{"compound": "Fe-Pt-Pd-Ni compound Fe5PtPdNi", "space_group": "Immm, #71", "method": "GGA-PBEsol", "mass per unit volume [g/cc]": 10.86, "average nearest-neighbor distance ⟨dNN⟩ [Å]": 2.565, "lattice parameter a [Å]": 7.258, "lattice constant b [Å]": 7.285, "cell length c [Å]": 7.395}